Simulation summary

With PBEsol ΔSCF on r2SCAN+rVV10 geometries, we obtain for an F atom (bonded to Ti, and to Ru of the surface; F-Ti 1.93 Å, F-surface Ru 2.19 Å; one of 2 alike) of intact adsorbed TiF4 on pristine Ru(0001) (adsorption density 0.99 nm⁻²) (remark: not checked against measurements) a ΔBE(F 1s) vs. F bonded to Ti in TiF<sub>4</sub>(g) (adsorbate-free surface work function Φ added) of -3.88 eV.

Calculations on an ordered monolayer of the phosphonic acid C12H27O3P (R-PO(OH)2 → RPO3* + H2, R = dodecyl) on pristine Ag(111) (packing density 4.63 molecules/nm², 1 per supercell) with rev-vdW-DF2 (remark: this kind of calculation missed its lab check; such tilts were far too large) yield a θ<sub>tilt</sub> of the chains (vs surface normal) of 38 degrees.

With HSE06 on r2SCAN geometries, we obtain for an In atom (bonded to 6 O; 3.94 Å from the defect) at interstitial H (charge +1; as a hydroxyl; nearest metals Ga at 2.4 Å, In at 2.6 Å, Ga at 2.7 Å, Ga at 3.1 Å and Ga at 3.2 Å) in amorphous In-Ga-Zn-O (In:Ga:Zn = 3:2:1) (remark: such values missed their lab check, which had only other elements; a learned potential made the glass; includes a lasting rearrangement of the glass) a ¹¹⁵In quadrupolar coupling constant C_Q of -152 MHz.

Calculations on Ru on Al's site in alpha-Al2O3 (space group R-3c) (charge +2, spin 3/2, about C3 symmetry, nucleus: Al with 6 O at 1.80 to 2.06 Å, 2.88 Å from the atom with the most spin, mean of 3 alike) with PBEsol on HSE06 geometries yield an aluminum-27 nuclear quadrupole coupling eQV_zz/h of -3.30 MHz and an integrated spin magnetization in the atom's Voronoi volume of 0.005 electrons.

With ωB97M(2) with measured sublimation enthalpies and rev-vdW-DF2's formation energy of the solid, we obtain for the gas–solid reaction 5 Ti[CH<sub>3</sub>CH(CH<sub>3</sub>)O]4(g) + 3 Si<sub>2</sub>H<sub>6</sub>(g) ⟶ Ti<sub>5</sub>Si<sub>3</sub>(s) + 20 CH<sub>3</sub>C(CH<sub>3</sub>)O(g) + 13 H<sub>2</sub>(g) + 3 SiH<sub>4</sub>(g) (remark: the same calculation in ωB97M-V missed its lab check) a Δ<sub>r</sub>H(298 K) of 24.83 eV.

Calculations on an O atom (bonded to 3 In and 1 Zn; 3.68 Å from the defect) at interstitial H (charge +1; as a hydroxyl; nearest metals Ga at 2.4 Å, In at 2.6 Å, Ga at 2.6 Å, In at 2.9 Å and In at 2.9 Å) in amorphous In-Ga-Zn oxide (In:Ga:Zn = 3:1:1) with HSE06 on r2SCAN geometries (remark: such values missed their lab check; a learned potential made the glass) yield a nuclear quadrupole coupling constant C_Q of ¹⁷O of 4.02 MHz.

Calculations on the Ti<sub>Hf</sub>–O<sub>i</sub> center in monoclinic hafnia (charge -1, spin 1/2, about C1 symmetry, nucleus: O with 1 O at 2.03 Å and 3 Hf at 2.08 to 2.22 Å, 2.03 Å from the atom with the most spin) with PBEsol on HSE06 geometries (remark: this charge is never the stable one) yield a ¹⁷O A<sub>iso</sub> of -34.4 MHz, a ¹⁷O anisotropic hfi parameter (A∥ − a)/2 of -61.5 MHz, a ¹⁷O quadrupolar coupling constant C<sub>Q</sub> of -4.00 MHz and an integrated spin magnetization in the atom's Voronoi volume of 0.380 electrons.

With r2SCAN molecular dynamics, we obtain for a recoiling O atom in InGaZnO4 (layered, Ga/Zn-ordered structure, axes b < a < c, bonded to 3 In and 1 Zn, 182-atom cell at 0 K, kicked about 3° off [100], 60° from pointing at a bonded neighbour, on a line that passes 0.9 Å from the In atom 3.9 Å ahead, one trajectory after a recoil of 14.3 eV) an instantaneous KE of the primary recoil (t = 2.57 fs) of 13.76 eV, an instantaneous KE of the primary recoil (t = 4.29 fs) of 13.00 eV, an instantaneous KE of the primary recoil (t = 6.02 fs) of 12.10 eV, an instantaneous KE of the primary recoil (t = 8.72 fs) of 10.73 eV, an instantaneous KE of the primary recoil (t = 12.56 fs) of 8.88 eV and an instantaneous KE of the primary recoil (t = 19.03 fs) of 5.47 eV.

Calculations on an O atom (neighbours Zn at 1.89 Å (which has 4 O), Zn at 2.01 Å (4 O), Zn at 2.02 Å (4 O), In at 2.31 Å (5 O); 3.3 Å from the defect) at an O vacancy (charge +2; the missing O was bonded to 2 In and 2 Zn; nearest metals In at 2.1 Å, Zn at 2.4 Å, In at 2.5 Å, Zn at 2.7 Å and Zn at 2.9 Å) in amorphous In-Ga-Zn-O (In:Ga:Zn = 5:1:3) (broadening width 1 eV, energies corrected to reproduce the experimental peak in ZnO) with r2SCAN with a full core hole (remark: such values missed their lab check; a learned potential made the glass; includes a lasting rearrangement of the glass) yield an O K-edge XANES onset energy at σ = 0.25 Mb of 531.68 eV, a spectral centroid E<sub>c</sub> of the oxygen K-edge absorption in the range 528 to 548 eV of 538.58 eV, an O K-edge NEXAFS peak position (1st of 3) of 533.7 eV, an O K-edge absorption peak energy (2nd of 3 peaks) of 536.9 eV and an O K-edge XAS peak energy E<sub>peak</sub> (3rd of 3) of 541.6 eV.

Calculations on one oxygen atom introduced into the amorphous TaB<sub>2</sub> structure (in one cell, at the highest saddle of the easiest endless path, with nearby atoms Ta 1.98, Ta 2.00, Ta 2.04, B 2.07, B 2.10 Å away, without zero-point energy) with DFT (r2SCAN) (remark: not checked against measurements; a saddle's energy may be too low, if the glass itself settled; a most stable site has a host atom moved to another place, and a lower one may have been missed; for H in metallic glasses such barriers are mostly above the measured ones; a learned potential made the glass) yield a diffusion activation energy of 2.78 eV.

With r2SCAN with semicore states, we obtain for a Zn atom (bonded to 4 O at 1.93 to 2.09 Å) in amorphous In-Zn mixed oxide with a molar In-to-Zn ratio of 1:5 (non-defective cell, melt-quench realization 6) (remark: such values missed their lab check; a learned potential made the glass) a nuclear quadrupole coupling constant C_Q of ⁶⁷Zn of -17.0 MHz.

With a mean-field microkinetic model on optB88-vdW//rev-vdW-DF2 (worse than guessing on published processes), we obtain for thermal ALD of ZrAl3 on Al-terminated D023-ZrAl3(110) from ZrF4, then AlH3(N(CH3)3) (doses: 10 Pa for 2 s then 100 Pa for 10 s, with 5 s purges) (remark: this model missed its lab check; some by-products' volatility is assumed; the cycles deposit an excess of the co-reactant's metal, off the film's composition; the co-reactant alone keeps depositing its own metal; the outcome rests on a by-product's vapour pressure, which is very unsure) a net growth per cycle (GPC) of Al at 300 °C of 3e+06 atoms/nm² and a net growth per cycle (GPC) of Zr at 300 °C of 2.2 atoms/nm².

With ωB97M-V/C-PCM//B3LYP-D4 with no outer waters and a literature proton hydration energy, we obtain for [Ce(C<sub>4</sub>H<sub>4</sub>O<sub>6</sub>)(H<sub>2</sub>O)<sub>6</sub>]⁺(aq) = [Ce(C<sub>4</sub>H<sub>4</sub>O<sub>6</sub>)(OH)(H<sub>2</sub>O)<sub>5</sub>](aq) + H⁺(aq) (ligand, in any protonation state: L-tartrate) (remark: the same calculation in ωB97M-V/SMD missed its lab check) a negative base-10 logarithm of the acid dissociation constant at 25 °C of 7.8.

With r2SCAN on HSE06 geometries, we obtain for the Nb<sub>Zr</sub>–F<sub>i</sub> center in monoclinic zirconium dioxide (space group #14) (charge -2, spin 1, about C1 symmetry, nucleus: Zr with 7 O at 2.03 to 2.30 Å, 3.39 Å from the atom with the most spin) (remark: not checked against measurements; the sign means little, as η is near 1) a ⁹¹Zr quadrupole coupling constant C<sub>Q</sub> of 33.5 MHz.

With hybrid DFT (HSE06), we obtain for the N<sub>O</sub>–Si<sub>Y</sub> center in cubic yttria (charge -1, spin 1/2, on the Y site with 6 O at a mean 2.28 Å, about C1 symmetry, nucleus: Y with 6 O at 2.19 to 2.62 Å, with the most spin) (remark: hardly checked against measurements for such a metal; this charge is never the stable one; the orbital term is left out, and may be large; the isotropic part lacks core polarization) a ⁸⁹Y isotropic hyperfine coupling constant of -77.9 MHz and an anisotropic ⁸⁹Y hyperfine parameter b (A∥ = a + 2b) of -4.28 MHz.

Calculations on the product complex for the gas-phase ligand-exchange reaction RhHCl<sub>2</sub> + BH<sub>3</sub> → RhH<sub>2</sub>Cl + BH<sub>2</sub>Cl (spin triplet) with ωB97X-D3(BJ) yield a r(B–Cl) for the bond made in the reaction of 1.88 Å and a Mayer bond order (MBO) of the B–Cl bond created during the reaction of 0.92.